DFT results

| Formula | Space group | System | Functional | Remark | Result |
|---|---|---|---|---|---|
| amorphous gallium zinc oxide (5:1 Ga:Zn) with one O replaced by N | - | at an O site originally bonded to Ga at 1.84 Å, Ga at 1.88 Å, Ga at 1.90 Å, Fermi level at the conduction band minimum, against ½N2 and ½O2 | r2SCAN meta-GGA | a learned potential made the glass; not checked against measurements, and a related check on crystals missed; a single hole may be bound too weakly; one site in one model | E^f (q = 0) 4.39 eV |
| α-cristobalite SiO2(101) with 4.9 single silanols per nm² | - | etch step (*CH2)(*O)2SiF + H(g) → (*CH2)(*O)SiHF + *O• (H• breaking the Si-O back bond, from the Si side; CH2 in place of one of the site's O neighbours), 1.63 nm² cell | r2SCAN+rVV10 | - | vibrational zero-point correction to ΔE_ads of the unreacted molecule 0.04 eV; ZPE(product) − ZPE(separated reactants) 0.17 eV |
| bare GaN(10-10) | - | band of the antisymmetric C-H stretch of CH3 bonded to Si (the highest in wavenumber of 3 such; 2 modes per cell) at the reacting site after the step SiMe3(NMe2) → SiMe3* + NMe2*, 1.0 nm² cell | rev-vdW-DF2 | not checked against measurements; the product may have lower forms | out-of-plane IR intensity per cell 0.0 km/mol |
| amorphous In-Ga-Zn-O (In:Ga:Zn = 2:3:1) | - | O atom (bonded to 2 In, 1 Ga and 1 Zn; 3.85 Å from the defect) at interstitial H (charge -1; as H on metal; nearest metals Zn at 1.7 Å, Ga at 2.0 Å, In at 2.2 Å, In at 2.3 Å and Zn at 2.9 Å) | HSE06 on r2SCAN geometries | such values missed their lab check; a learned potential made the glass; usually not the lowest form at this charge; the sign means little, as η is near 1 | electric quadrupole coupling constant C_Q of the O-17 nucleus 2.02 MHz |
| HfZrO4 | Pc | Si on Hf's site next to Ta on Hf's site, polar orthorhombic phase, Hf and Zr in alternate (001) planes, charge 0, spin 1/2, about C1 symmetry, nucleus: O with 2 Zr at 2.08 to 2.13 Å and 1 Ta at 2.14 Å, 2.14 Å from the atom with the most spin | HSE06 hybrid DFT | this charge is never the stable one | ¹⁷O isotropic hyperfine coupling constant 1.19 MHz; ¹⁷O anisotropic HFCC A_aniso (A∥ = A_iso + 2A_aniso) -4.35 MHz; ¹⁷O nuclear quadrupole coupling e²Qq/h 1.00 MHz; η_Q 0.46; Voronoi atomic spin population ρ 0.041 electrons; spin-up minus spin-down p occupation in the atom's PAW sphere 0.009 electrons |
| amorphous In-Ga-Zn-O (In:Ga:Zn = 10:1:1) | - | nearest metal to an H on metal at interstitial H (charge -1) | HSE06 on r2SCAN geometries | such values missed their lab check, which had only other elements; a learned potential made the glass; some sites aren't minima in HSE06; some sites include a lasting rearrangement of the glass; most sites probably have a lower form | mean abs(C_Q) of ¹¹⁵In over 24 sites where the atom is In 271 MHz; smallest absolute ¹¹⁵In quadrupole coupling constant C_Q among 24 sites where the atom is In 151 MHz; maximum magnitude of the ¹¹⁵In quadrupolar coupling constant C_Q over 24 In sites 403 MHz; SD (1σ) of abs(C_Q) for ¹¹⁵In over 24 In sites 63 MHz; magnitude of the ¹¹⁵In quadrupole coupling constant C_Q (e²qQ/h), mean of 10 sites bonded to 4 O and 1 H 298 MHz; magnitude of the ¹¹⁵In quadrupole coupling constant C_Q (e²qQ/h), mean of 14 sites bonded to 5 O and 1 H 252 MHz |
| bare θ-TaN(0001), ending in Ta | - | surface Ta atom (bonded to H and 3 N; level with the adsorbate-free surface's top heavy atom; one of 2 alike) beside reacted hexafluoroacetylacetone (enol) (split into C5HF6O2 (on Ta) and H (on Ta)), coverage 1.12 per nm² | RPBE ΔSCF on r2SCAN+rVV10 geometries | its lab check passed, but had no case like this; the surface is metastable, as it has a lower form; other products may be lower | ΔBE(Ta 4f7/2) vs. the substrate peak -0.62 eV |
| m-zirconia | - | Nb_Zr-Si_Zr associate, charge 0, spin 1/2, about C1 symmetry, nucleus: Zr with 7 O at 2.03 to 2.36 Å, 3.5 Å from the atom with the most spin | DD-PBE0 on HSE06 geometries | hardly checked against measurements for such a metal; the isotropic part lacks core polarization | ⁹¹Zr anisotropic hyperfine coupling constant b (A∥ = a + 2b) -0.56 MHz |
| CuAu-ordered Ga0.5Al0.5As | - | Ce_Al, an ordered alloy | r2SCAN meta-GGA | - | Q_Bader(Ce), q = +1 1.62 e; Q_Bader(Ce), q = 0 1.60 e |
| O adatom on Cu(110) | - | - | DFT (PBEsol) | the same calculation in r2SCAN+rVV10 missed its lab check on barriers | ΔE_hop, easy direction 0.151 eV; E_d (hopping, second easiest direction) 0.373 eV |
| hydroxylated hexagonal La2O3(0001), with 10.0 OH per nm² | - | reaction O-H* + HfCp(NMe2)3 → O-Hf(C5H5)(NMe2)2* + HNMe2 (first ligand exchange), 1.20 nm² cell | RPBE//r2SCAN+rVV10 | not checked against measurements | overall reaction energy ΔE (isolated reactants → isolated products) -0.22 eV; energy of the separated products relative to the separated reactants for the best site identified 0.13 eV; reaction energy from isolated reactants to adsorbed products (before desorption) 0.72 eV; desorption energy of the gas-phase product -0.94 eV |
| F-terminated bixbyite In2O3(111) (3.4 F nm⁻²) | - | reaction In* + 3 F* + en(g) → In vacancy + InF3(en)(g) (en = ethylenediamine) at a top In atom (originally bonded to 3 O and 3 F), 1.78 nm² cell | rev-vdW-DF2//r2SCAN+rVV10 | not checked against measurements | overall reaction energy per removed atom 3.51 eV |